Computed values

1. YGdO3 (space group P3m1), +2% [1-100] uniaxial strain, lateral dimensions fixed: DFT-PBEsol largest atomic spin magnetic moment 6.776 μB, elastic strain energy 3.915 meV atom⁻¹, uniaxial stress σ (positive in tension) 4.788 GPa
2. BaSrNiWO6 (space group F-43m), +0.8% uniaxial strain along [001]: DFT (r2SCAN) largest atomic spin magnetic moment 1.696 μB, elastic strain energy 0.393 meV atom⁻¹, uniaxial stress σ (positive in tension) 1.376 GPa
3. α-chromia, P = 10 GPa: DFT-PBE largest atomic spin magnetic moment 2.467 μB; vs measured: Cr2O3 (corundum, R-3c) at ambient pressure: ordered moment 2.76 μB (for Cr, extrapolated to 0 K)
4. W2VN3 (space group C2/m): DFT-PBEsol (remark: doubtful) largest atomic spin magnetic moment 1.363 μB
5. MnP2O7 (space group P21): DFT (r2SCAN) largest atomic spin magnetic moment 2.860 μB
6. ScRuNi2O6 (space group R3), at the lattice parameters of ScRuFe2O6: DFT-PBEsol largest atomic spin magnetic moment 1.396 μB
7. Li3VO4 (space group Pmn21): DFT (r2SCAN) largest atomic spin magnetic moment 0.000 μB
8. Zr6Co7Al16 (space group Fm-3m): DFT-PBE largest atomic spin magnetic moment 0.160 μB
9. CsZnNiF6 (space group Imma): PBE+U largest atomic spin magnetic moment 2.300 μB
10. LiPdVO4 (space group Imma): DFT (r2SCAN) largest atomic spin magnetic moment 0.000 μB
11. Li2MnO2 (space group P-3m1), uniaxial [0001] strain of +1%: SCAN largest atomic spin magnetic moment 4.513 μB
12. FeScO2Cl2, 2D form: HSEsol (remark: not the ground state) largest atomic spin magnetic moment 4.188 μB